Computed values

Calculations on the [-12-10]-oriented step edge, as found on vicinal surfaces inclined toward (0001), on the (10-11) face of ruthenium [P63/mmc] (single-height step modelled by the stepped (20-23) surface without reconstruction, terraces 10.8 Å across ending in two closely spaced planes, edge termination most favoured by PBEsol, whose most undercoordinated atom is 7-coordinate Ru, averaged across the 9-coordinate Ru atoms counting neighbours out to 3.15 Å) with GGA-PBEsol yield an atomic shift from the bulk-truncated position perpendicular to the vicinal plane (positive toward the vacuum) of -0.04 Å, a mean signed deviation of bond lengths from their bulk values of -0.9 % and a centre of the occupied d band (εd − EF) of -2.75 eV.
With GGA-PBEsol, we obtain for the A step (close-packed, with a square microfacet) on the N-ended (111) surface of TiN [Fm-3m] (unreconstructed, one layer high, from the vicinal (223) surface with terraces 12.0 Å wide, second lowest-energy edge termination in PBEsol at midway chemical potentials, whose least coordinated atom is Ti with 3 neighbours, with 1.3 fewer N atoms per period than the crystal and its terraces would have, mean over the N atoms with 3 neighbours within 2.53 Å) an atomic shift from the bulk-truncated position perpendicular to the vicinal plane (positive toward the vacuum) of -0.18 Å and a mean signed deviation of bond lengths from their bulk values of -9.6 %.